First-principles data

We ran PBEsol on In substituting for Ge (site 2 of 3) in ordered Sn0.4Ge0.6 (space group C2/m) (1 in 18) and found that its substitution energy is 0.12 eV. When Ti substituting for Y in LaYRu2Zn (space group Cm) (1 in 6) is calculated with HSE06, the substitution energy is 0.83 eV. We ran PBEsol on Cr substituting for Ge in Ga2GeO5 (space group Pnnm) (1 in 4) and found that its substitution energy is 0.01 eV. When S substituting for C in Nb3TiCN3 (space group Pm-3m) (1 in 4) is calculated with r2SCAN, the substitution energy is 1.17 eV. When Bi substituting for Mo (site 2 of 3) in Mo3S5Se (space group P3m1) (1 in 12) is calculated with r2SCAN (remark: doubtful: it includes the strain energy of another functional's geometry), the substitution energy is 6.45 eV. We ran HSE06 on Cu substituting for Te (4-fold site) in Ga2Te5 (space group I4/m) (1 in 20) and found that its substitution energy is 0.42 eV. We ran r2SCAN on P substituting for O (site 3 of 4) in ZnBa2O3 (space group C2/c) (1 in 12) and found that its substitution energy is 5.15 eV. When Cd substituting for Ag in Zr2AuAg (space group I4/mmm) (1 in 8) is calculated with r2SCAN, the substitution energy is -0.16 eV. We ran PBEsol on Ti substituting for Au in purple plague (AuAl2) (space group Fm-3m) (1 in 8) and found that its substitution energy is 2.96 eV. We ran rVV10 on Mo substituting for Pt in PtTe (space group R-3m) (1 in 14) and found that its substitution energy is 1.39 eV. When P substituting for C in Ru2La2CGe2 (space group C2/m) (1 in 4) is calculated with PBEsol, the substitution energy is -1.27 eV. When P substituting for Se in HfSe (space group I4_1md) (1 in 18) is calculated with PET-OMat-S (machine-learned potential), the substitution energy is -0.50 eV. We ran PBEsol on Pt substituting for Ir in NiIr2La2 (space group C2/m) (1 in 12) and found that its substitution energy is -0.79 eV. When Pb substituting for Ge (site 1 of 5) in Sn5Ge5Si2 (space group P3m1) (1 in 15) is calculated with PET-MAD-S 1.6+D3(BJ) (machine-learned potential), the substitution energy is 0.59 eV. When Co substituting for Cu in Cu2YCa2 (space group P4/mbm) (1 in 12) is calculated with PBEsol (remark: doubtful), the substitution energy is 0.61 eV. When Hg substituting for Al (next to 2 P and 2 Sb) in Al3P2Sb (space group I-4m2) (1 in 15) is calculated with vdW-DF-cx (remark: doubtful: it includes the strain energy of another functional's geometry), the substitution energy is 1.16 eV. We ran MACE-MPA-0 (machine-learned potential) on Sc substituting for Ti in TiTa2W5 (space group I4/mmm) (1 in 4) and found that its substitution energy is 1.30 eV. We ran PBEsol on Al substituting for Hg in HgAg2I4 (space group P-42m) (1 in 4) and found that its substitution energy is -0.13 eV. When Ni substituting for Rh in Fe5RhPt2 (space group I4/mmm) (1 in 4) is calculated with BEEF-vdW (remark: doubtful: it includes the strain energy of another functional's geometry), the substitution energy is -0.17 eV. We ran PBEsol on Sn substituting for Sb in Y3SbO7 (space group Cmcm) (1 in 4) and found that its substitution energy is 1.36 eV. We ran optB88-vdW on In substituting for Zr in PtSn2Zr2S10 (space group P-3m1) (1 in 6) (remark: doubtful: it includes the strain energy of another functional's geometry) and found that its substitution energy is 4.56 eV. We ran rev-vdW-DF2 on Y substituting for Hf (13-fold site) in AuRhHf4 (space group P4/mmm) (1 in 16) (remark: doubtful: it includes the strain energy of another functional's geometry) and found that its substitution energy is 0.79 eV. We ran r2SCAN on Sr substituting for Ba in ZnUBa2O6 (space group Fm-3m) (1 in 8) and found that its substitution energy is 0.30 eV. We ran MS2 on As substituting for Si (10-fold site) in Co2AuSi4 (space group R-3m) (1 in 16) (remark: doubtful: it includes the strain energy of another functional's geometry) and found that its substitution energy is 0.25 eV. When Ta substituting for Ti in AlPtCoTi (space group I-4m2) (1 in 8) is calculated with OFR2 (remark: doubtful: it includes the strain energy of another functional's geometry), the substitution energy is 1.15 eV. We ran rev-vdW-DF2 on Sc substituting for In in chalcopyrite InAgS2 (space group I-42d) (1 in 8) (remark: doubtful: it includes the strain energy of another functional's geometry) and found that its substitution energy is -2.90 eV. When Cd substituting for Ga in GaAl3As2Sb2 (space group P3m1) (1 in 4) is calculated with SCAN (remark: doubtful: it includes the strain energy of another functional's geometry), the substitution energy is 0.48 eV. When Na substituting for Ti in 1T-TiS2 (space group P-3m1) (1 in 9) is calculated with MACE-MPA-0+D3(BJ) (machine-learned potential), the substitution energy is 3.97 eV. When Y substituting for Hf in tetragonal SrHfO3 (space group I4/mcm) (1 in 6) is calculated with WC (remark: doubtful: it includes the strain energy of another functional's geometry), the substitution energy is 3.43 eV. We ran r2SCAN+rVV10 on Sb substituting for Hf (next to 6 Se) in a sheet of ordered Hf0.6Zr0.4S0.8Se1.2 (1 in 6) (remark: doubtful: it includes the strain energy of another functional's geometry) and found that its substitution energy is 4.43 eV. We ran PET-MAD-S 1.6 (machine-learned potential) on Ti substituting for Hf (site 2 of 2) in NbHf5N6 (space group R32) (1 in 20) and found that its substitution energy is 0.13 eV. We ran vdW-DF2 on Co substituting for Fe in AlFeRu2 (space group R-3m) (1 in 8) (remark: doubtful: it includes the strain energy of another functional's geometry) and found that its substitution energy is 0.51 eV.